Simulation summary

Pca2_1 Hf0.5Zr0.5O2 (011) slab in vacuum (4 cation layers), polarization along the c axis, alternating Hf/Zr layers, OH⁻ added to the positive side and H⁺ to the negative side, 1 of each per 37 Å² surface cell
functional: HSE06 on r2SCAN+rVV10 geometries
remark: not checked against measurements; the bare film is only metastable
reaction energy relative to the bare film per pair of charges added to the surfaces, with uptake of H2O (negative if favorable): -3.103 eV

Pca2_1 ZrO2 (011) slab in vacuum (8 cation layers), polar axis ∥ c, double-sided HF adsorption at 3 per 38 Å² per face
functional: r2SCAN on r2SCAN+rVV10 geometries
remark: not checked against measurements; includes the effect of the field from its faces' net charge; the bare film is only metastable
ΔE per adsorbed HF with respect to the clean film (negative when adsorption is favored): -1.961 eV

Pca2_1 HfO2 (111) slab in vacuum (5 cation layers), bulk P ∥ c, 1 × [substitutional N_O on the +P face, H⁺(ads) on the −P face] per 45 Å² cell
functional: PBEsol on r2SCAN+rVV10 geometries
remark: not checked against measurements
energy change relative to the clean slab per surface charge pair added, with NH3 uptake and H2O release (negative if favourable): 0.273 eV

freestanding (0001)-oriented film of wurtzite AlN (P63mc, 6 cation layers thick), 2×2 cell, with 1 × (F⁻ added on the positive face and H⁺ added on the negative face) per 33 Å² cell, faces named by its polarization as cut
functional: r2SCAN on r2SCAN+rVV10 geometries
remark: not checked against measurements; the film left that phase as it relaxed, and what it became depends on the search; the bare film is only metastable
reaction energy relative to the bare film per pair of charges added to the surfaces, with uptake of HF (negative if favorable): -9.178 eV